With DFT-r2SCAN, we obtain for Ir2B (Fdd2) a worst-axis resistivity scaling figure of merit ρ_0 × λ of 14.1 ×10⁻¹⁶ Ω m².
With DFT-r2SCAN, we obtain for BaFe2P2 (I4/mmm) a worst-axis resistivity scaling figure of merit ρ_0 × λ of 104 ×10⁻¹⁶ Ω m².
Calculations on Nb2V3Pt (P63/mmc) with DFT-r2SCAN yield a worst-axis resistivity scaling figure of merit ρ_0 × λ of 16.3 ×10⁻¹⁶ Ω m².
With DFT-r2SCAN, we obtain for PdIn2 (I4/mcm) a worst-axis resistivity scaling figure of merit ρ_0 × λ of 13.2 ×10⁻¹⁶ Ω m².
With DFT-r2SCAN, we obtain for Ba2Zn5Ge3 (Ibam) a worst-axis resistivity scaling figure of merit ρ_0 × λ of 37.2 ×10⁻¹⁶ Ω m².
With DFT-r2SCAN, we obtain for Y5AsSe4 (Immm) a worst-axis resistivity scaling figure of merit ρ_0 × λ of 14.7 ×10⁻¹⁶ Ω m².
Calculations on Ba3In2SnBi6 (P-3m1) with r²SCAN+rVV10 yield a worst-axis resistivity scaling figure of merit ρ_0 × λ of 63.7 ×10⁻¹⁶ Ω m².
With r²SCAN+rVV10, we obtain for LaSnTe (P4/nmm) a worst-axis resistivity scaling figure of merit ρ_0 × λ of 40.8 ×10⁻¹⁶ Ω m².
With DFT-r2SCAN, we obtain for Fe12SiB5 (Immm) a worst-axis resistivity scaling figure of merit ρ_0 × λ of 17.6 ×10⁻¹⁶ Ω m² and a current spin polarization of 51 %.
Calculations on Sc2Mg3Cu4 (P-3m1) with DFT-r2SCAN yield a worst-axis resistivity scaling figure of merit ρ_0 × λ of 12.0 ×10⁻¹⁶ Ω m².
Calculations on ordered Hf0.5Ti0.5Fe2 (P-3m1) with DFT-r2SCAN yield a worst-axis resistivity scaling figure of merit ρ_0 × λ of 22.5 ×10⁻¹⁶ Ω m² and a current spin polarization of 22 %.
Calculations on Ni2PdCu6 (P-6m2) with DFT-r2SCAN yield a worst-axis resistivity scaling figure of merit ρ_0 × λ of 15.9 ×10⁻¹⁶ Ω m² and a current spin polarization of 14 %.
With DFT-r2SCAN, we obtain for BaAg2Sn2 (I4/mmm) a worst-axis resistivity scaling figure of merit ρ_0 × λ of 25.9 ×10⁻¹⁶ Ω m².
Calculations on Ca2NiZn2 (C2/m) with DFT-r2SCAN yield a worst-axis resistivity scaling figure of merit ρ_0 × λ of 23.7 ×10⁻¹⁶ Ω m².
With DFT-r2SCAN, we obtain for LaRhCuGaSn (P4/nmm) a worst-axis resistivity scaling figure of merit ρ_0 × λ of 34.2 ×10⁻¹⁶ Ω m².
Calculations on ZrNbSe4 (P2/m) with r²SCAN+rVV10 yield a worst-axis resistivity scaling figure of merit ρ_0 × λ of 168 ×10⁻¹⁶ Ω m².
With r²SCAN+rVV10, we obtain for La6SiAs2Te3 (C2/m) a worst-axis resistivity scaling figure of merit ρ_0 × λ of 31.6 ×10⁻¹⁶ Ω m².
With DFT-r2SCAN, we obtain for MgPt2Ag (P4/mmm) a worst-axis resistivity scaling figure of merit ρ_0 × λ of 11.0 ×10⁻¹⁶ Ω m².
With DFT-r2SCAN, we obtain for Ti2FePdPt2Al2 (P-4m2) a worst-axis resistivity scaling figure of merit ρ_0 × λ of 17.4 ×10⁻¹⁶ Ω m².
Calculations on Zr6Sn2O (P4/mnc) with DFT-r2SCAN yield a worst-axis resistivity scaling figure of merit ρ_0 × λ of 28.8 ×10⁻¹⁶ Ω m².
Calculations on Ca2ScPt7As3 (I-4m2) with DFT-r2SCAN yield a worst-axis resistivity scaling figure of merit ρ_0 × λ of 59.5 ×10⁻¹⁶ Ω m².
Calculations on Cu6AuZn2 (C2/m) with DFT-r2SCAN yield a worst-axis resistivity scaling figure of merit ρ_0 × λ of 8.46 ×10⁻¹⁶ Ω m².
With r²SCAN+rVV10, we obtain for La5PtSe4 (I4/mmm) a worst-axis resistivity scaling figure of merit ρ_0 × λ of 34.2 ×10⁻¹⁶ Ω m².
Calculations on Ti3Ir2Zn2 (Cmmm) with DFT-r2SCAN yield a worst-axis resistivity scaling figure of merit ρ_0 × λ of 32.9 ×10⁻¹⁶ Ω m².